Calculated properties

Calculations on the (0001) face of HgGaSbTe in No. 160 (outermost layer half a plane of Hg, subsurface Sb and, on the other side, outermost layer half a plane of Hg, subsurface Te) with r2SCAN+rVV10 yield a mean surface energy of 0.61 J/m² and a mean tensile surface stress averaged over directions of 0.9 N/m. With r2SCAN, we obtain for the (101) face of NaV3(PO4)3 in No. 46 (outermost layer O, subsurface V and 5 O and, on the other side, outermost layer V, subsurface O) a mean surface energy of 0.89 J/m² and a mean tensile surface stress averaged over directions of 0.2 N/m. Calculations on the (110) surface of Ba5Ti4MoO15 in Cmmm (ending in O (out of TiO2) over O (out of BaO), MoO (out of MoO2), Ba (out of BaO) and TiO2 and, on the other side, ending in O (out of BaO) over O (out of MoO2), Ba (out of BaO), TiO (out of TiO2) and BaO) with r2SCAN yield a mean surface energy of 1.41 J/m² and a mean tensile surface stress averaged over directions of 0.2 N/m. With r2SCAN, we obtain for the (201) face of La6Ti3O5Se9 in No. 12 (outermost layer half a plane of Se, subsurface Ti and, on the other side, outermost layer half a plane of Se, subsurface La) a mean surface energy of 0.69 J/m² and a mean tensile surface stress averaged over directions of 0.4 N/m. With r2SCAN, we obtain for the (100) face of Sr6Al7O16 in No. 220 (outermost layer Al, subsurface SrO2 and, on the other side, outermost layer SrO2, subsurface 2 O) a mean surface energy of 1.01 J/m² and a mean tensile surface stress averaged over directions of -0.1 N/m. Calculations on the (11-21) face of ScFeGe in No. 189 (outermost layer 2 Ge, subsurface 2 Sc and, on the other side, outermost layer Fe, subsurface Ge) with r2SCAN yield a mean surface energy of 1.55 J/m² and a mean tensile surface stress averaged over directions of 0.9 N/m. Calculations on the (001) face of La2Au4GeSi3 in No. 115 (outermost layer half a plane of Au, subsurface La and, on the other side, outermost layer half a plane of Au, subsurface GeSi) with r2SCAN yield a mean surface energy of 1.24 J/m² and a mean tensile surface stress averaged over directions of 2.4 N/m. With r2SCAN+rVV10, we obtain for the (01-12) face of Hg5Se4S in No. 160 (outermost layer half a plane of Hg, subsurface Se, Hg, Se, Hg, Se, Hg and S and, on the other side, outermost layer half a plane of Hg, subsurface Se, Hg and S) a mean surface energy of 0.46 J/m² and a mean tensile surface stress averaged over directions of 0.1 N/m. Calculations on the (100) face of LaFe4P12 in No. 204 (outermost layer 4 P, subsurface 4 Fe and, on the other side, outermost layer LaP4, subsurface 4 P) with r2SCAN yield a mean surface energy of 1.40 J/m² and a mean tensile surface stress averaged over directions of 0.5 N/m. With r2SCAN, we obtain for the (310) surface of Mg2NiIr5B2 in P4/mbm (ending in B over half a plane of Ir and 2 Ir and, on the other side, ending in half a plane of Ir over Ir and Mg) a mean surface energy of 2.35 J/m² and a mean tensile surface stress averaged over directions of 1.8 N/m. Calculations on the (112) surface of TbPS4 in I41/acd (ending in S over half a plane of S and S) with r2SCAN yield a mean surface energy of 0.28 J/m², a filled surface states above valence top of 0.14 eV and a mean tensile surface stress averaged over directions of 0.1 N/m. Calculations on the (210) surface of Ca3GaO in Pm-3m (ending in half a plane of Ca2O over CaGa) with r2SCAN yield a mean surface energy of 0.96 J/m² and a mean tensile surface stress averaged over directions of 0.4 N/m. Calculations on the (100) surface of CaIrIn2Ga2 in Pmma (ending in half a plane of In over Ga and, on the other side, ending in half a plane of In over CaIrGa) with r2SCAN yield a mean surface energy of 1.23 J/m² and a mean tensile surface stress averaged over directions of 0.4 N/m. With r2SCAN, we obtain for the (331) surface of Ho2Sn2O7 in Fd-3m (ending in O over O and Ho3SnO4 and, on the other side, ending in 2 O over O) a mean surface energy of 1.62 J/m² and a mean tensile surface stress averaged over directions of 2.0 N/m. With r2SCAN, we obtain for the (111) surface of Rh2MnGa in Fm-3m (ending in half a plane of Rh over Ga and, on the other side, ending in half a plane of Rh over Mn) a mean surface energy of 2.32 J/m² and a mean tensile surface stress averaged over directions of 2.1 N/m. Calculations on the (101) face of LaMnCoSi2 in No. 119 (outermost layer Si, subsurface Co and, on the other side, outermost layer Si, subsurface Mn) with r2SCAN yield a mean surface energy of 1.62 J/m² and a mean tensile surface stress averaged over directions of 0.8 N/m. Calculations on the (311) surface of Ti8CN7 in Fm-3m (ending in half a plane of Ti over 4 N and, on the other side, ending in half a plane of Ti over CN3) with r2SCAN yield a mean surface energy of 2.73 J/m² and a mean tensile surface stress averaged over directions of 0.9 N/m. With r2SCAN, we obtain for the (001) surface of Sc6Zn5Sn in Cmmm (ending in Zn2Sn over 3 Sc and, on the other side, ending in 3 Sc over 3 Zn) a mean surface energy of 1.49 J/m² and a mean tensile surface stress averaged over directions of 1.4 N/m. With r2SCAN+rVV10, we obtain for the (0001) face of CdInSbS in No. 160 (outermost layer Cd, subsurface S and, on the other side, outermost layer Sb, subsurface In) a mean surface energy of 0.80 J/m² and a mean tensile surface stress averaged over directions of 0.5 N/m. Calculations on the (110) face of Ba3GaO5 in No. 140 (outermost layer half a plane of O, subsurface Ba and, on the other side, outermost layer half a plane of O, subsurface Ba2Ga2O4) with r2SCAN yield a mean surface energy of 0.68 J/m² and a mean tensile surface stress averaged over directions of -0.1 N/m. Calculations on the (110) surface of Ba2CuGe2O7 in P-421m (ending in Ba over 2 O and, on the other side, ending in GeO over 2 O) with r2SCAN yield a mean surface energy of 0.84 J/m², an empty surface states below conduction bottom of 0.39 eV and a mean tensile surface stress averaged over directions of -0.3 N/m. Calculations on the (111) face of ZrFe2Zn20 in No. 227 (outermost layer half a plane of Zn, subsurface 3 Zn) with r2SCAN yield a mean surface energy of 1.36 J/m² and a mean tensile surface stress averaged over directions of 1.2 N/m. With r2SCAN, we obtain for the (001) face of SrMnRhGe2 in No. 119 (outermost layer half a plane of Sr, subsurface Ge) a mean surface energy of 1.10 J/m² and a mean tensile surface stress averaged over directions of 0.8 N/m. Calculations on the (001) face of BaZnGa2Si in No. 44 (outermost layer Ba, subsurface Si and, on the other side, outermost layer Ga, subsurface ZnGa) with r2SCAN yield a mean surface energy of 0.93 J/m² and a mean tensile surface stress averaged over directions of 0.7 N/m. With r2SCAN, we obtain for the (100) face of Pt5InP in No. 123 (outermost layer Pt3P, subsurface Pt2In and, on the other side, outermost layer Pt2In, subsurface Pt3P) a mean surface energy of 1.74 J/m² and a mean tensile surface stress averaged over directions of 2.4 N/m. With r2SCAN, we obtain for the (112) face of LaIrAs in No. 109 (outermost layer Ir, subsurface La and, on the other side, outermost layer As, subsurface La) a mean surface energy of 0.98 J/m² and a mean tensile surface stress averaged over directions of 0.9 N/m. Calculations on the (011) face of MgZr3PdPt2Al2 in No. 38 (outermost layer Mg, subsurface Pt and, on the other side, outermost layer ZrAl, subsurface Pd) with r2SCAN yield a mean surface energy of 1.77 J/m² and a mean tensile surface stress averaged over directions of 1.9 N/m. Calculations on the (001) face of PuPd2Si2 in No. 139 (outermost layer Pu, subsurface Si and, on the other side, outermost layer Si, subsurface 2 Pd) with r2SCAN yield a mean surface energy of 1.73 J/m² and a mean tensile surface stress averaged over directions of 0.1 N/m. With r2SCAN, we obtain for the (0001) face of Sc3Ru3GeP2 in No. 189 (outermost layer Ru3P2, subsurface Sc3Ge and, on the other side, outermost layer Sc3Ge, subsurface Ru3P2) a mean surface energy of 2.41 J/m² and a mean tensile surface stress averaged over directions of 1.8 N/m. Calculations on the (001) surface of BaPd2Sb2 in P4/nmm (ending in half a plane of Ba over Sb and, on the other side, ending in half a plane of Ba over Pd) with r2SCAN yield a mean surface energy of 0.89 J/m² and a mean tensile surface stress averaged over directions of -0.4 N/m. With r2SCAN, we obtain for the (0001) face of YbNi5 in No. 191 (outermost layer YbNi2, subsurface 3 Ni and, on the other side, outermost layer 3 Ni, subsurface YbNi2) a mean surface energy of 2.17 J/m² and a mean tensile surface stress averaged over directions of 1.1 N/m. Calculations on the (112) face of LaPtGe in No. 109 (outermost layer Pt, subsurface La and, on the other side, outermost layer Ge, subsurface La) with r2SCAN yield a mean surface energy of 1.01 J/m² and a mean tensile surface stress averaged over directions of 1.0 N/m.